Calculated properties

HSE06 ΔSCF on r²SCAN+rVV10 geometries predicts that a C atom (bonded to H and 2 C; 2.4 Å above the adsorbate-free surface's top heavy atom; one of 2 alike) of intact adsorbed pyridine on α-Al₂O₃(11̄02) after hydroxylation, with 4.1 OH/nm² in terminal and 4.1 OH/nm² in bridging positions (adsorbed at an areal density of 0.82/nm²) (remark: not checked against measurements) has a core-level C 1s binding-energy shift (relative to C bonded to H and 2 C in gaseous pyridine, the lower in binding energy of 2 such) of -0.57 eV.
PBEsol ΔSCF on r²SCAN+rVV10 geometries predicts that a C atom (bonded to 3 H and C; one of 2 alike) of intact adsorbed acetone on fluorinated monoclinic HfO2(-111), with 18.3 F per nm² (coverage 0.76 per nm²) (remark: not checked against measurements; the surface is metastable, as it has a lower form; a bond of the surface opens) has a core-level C 1s binding-energy shift (relative to C bonded to 3 H and C in gaseous acetone) of 0.43 eV.
HSE06 ΔSCF on r²SCAN+rVV10 geometries gives a C atom (bonded to H and 2 N; C-N 1.31 to 1.36 Å) of intact adsorbed 1,2,4-triazole on amorphous SiO2 with 4.1 F per nm² (coverage 0.69 per nm²) (remark: not checked against measurements; one small patch, and a learned potential made the glass; the surface is metastable, as it has a lower form) a core-level C 1s binding-energy shift (relative to C bonded to H and 2 N in gaseous triazole, 1.32 and 1.36 Å from its heavy neighbours) of 1.08 eV.